Calculated properties

DFT-LDA predicts that MoWTa [Fmm2] has a density of electronic states g(E) within roughly 0.2 eV on either side of the Fermi level of 0.487 states/eV per atom and a mean Fermi speed of 7.559 10⁵ m/s.
DFT-LDA predicts that a freestanding sheet of ZrTiNTe₂ [R3m] (2L) has a density of electronic states g(E) within roughly 0.2 eV on either side of the Fermi level of 0.408 states/eV per atom.
GGA-PBE predicts that TiGeSi(001) [C2/c] (10.9-Å-thick slab) has a density of electronic states g(E) within roughly 0.2 eV on either side of the Fermi level of 0.688 states/eV per atom.
GGA-PBE predicts that rock-salt ZrN [Fm3̄m] has a density of electronic states g(E) within roughly 0.2 eV on either side of the Fermi level of 0.336 states/eV per atom and a mean Fermi speed of 10.11 10⁵ m/s.
WC gives α-ZrSi [Pnma] a density of electronic states g(E) within roughly 0.2 eV on either side of the Fermi level of 0.263 states/eV per atom.
revPBE predicts that the (001) surface of MnP-type NiSi [Pnma] (8.3 Å film) has a density of electronic states g(E) within roughly 0.2 eV on either side of the Fermi level of 0.475 states/eV per atom.
GGA-PBE gives LiBC₅ [Amm2] a density of electronic states g(E) within roughly 0.2 eV on either side of the Fermi level of 0.022 states/eV per atom.
r²SCAN gives V₂Hf₂CN₃(010) [C2/m] (7.7-Å-thick slab) a density of electronic states g(E) within roughly 0.2 eV on either side of the Fermi level of 0.608 states/eV per atom.
GGA-PBE gives GaAu(001) [Pnma] (12.9-Å-thick slab) (remark: doubtful) a density of electronic states g(E) within roughly 0.2 eV on either side of the Fermi level of 0.318 states/eV per atom.
GGA-PBE predicts that a (100) slab of In₄Ba (roughly 7 Å in thickness, outermost In sites occupied by Mg) (remark: doubtful) has a density of electronic states g(E) within roughly 0.2 eV on either side of the Fermi level of 0.770 states/eV per atom.
r²SCAN predicts that HfTiCN(112̄0) [R3m] (7.8-Å-thick slab) has a density of electronic states g(E) within roughly 0.2 eV on either side of the Fermi level of 0.270 states/eV per atom.
revPBE gives B2 MnNi(110) [Pm3̄m] (8.1-Å-thick slab) a density of electronic states g(E) within roughly 0.2 eV on either side of the Fermi level of 0.573 states/eV per atom, a spin polarisation near the Fermi level of -29.98 % and a largest single-site spin moment (m_max) of 3.860 μB.
GGA-PBEsol gives Ru a density of electronic states g(E) within roughly 0.2 eV on either side of the Fermi level of 0.833 states/eV per atom.
DFT-LDA predicts that face-centered cubic Sn(111) (8.2-Å-thick slab) has a density of electronic states g(E) within roughly 0.2 eV on either side of the Fermi level of 0.609 states/eV per atom.
r²SCAN gives MoTaCN(112̄0) [P6̄m2] (4.4-Å-thick slab) a density of electronic states g(E) within roughly 0.2 eV on either side of the Fermi level of 0.619 states/eV per atom.
DFT-LDA gives the (010) surface of TiMo2 [Fmmm] (9.1 Å film) a density of electronic states g(E) within roughly 0.2 eV on either side of the Fermi level of 1.106 states/eV per atom.